Compound; Symmetry; Theory; Result
tetragonal Y-Ru-Pt compound Y₄RuPt₃; P4/mmm; r2SCAN; "plasma frequency 5.43 eV; rms Fermi velocity 7.64 ×10⁵ m/s; resistivity times mean free path 13.3 ×10⁻¹⁶ Ω m²; lowest plasma frequency 5.08 eV; highest plasma frequency 6.08 eV; resistivity times mean free path along best axis 10.8 ×10⁻¹⁶ Ω m²"
langasite-type Ga₅La₃O₁₄Sn; -; r2SCAN; mean electron mass 0.43 m_e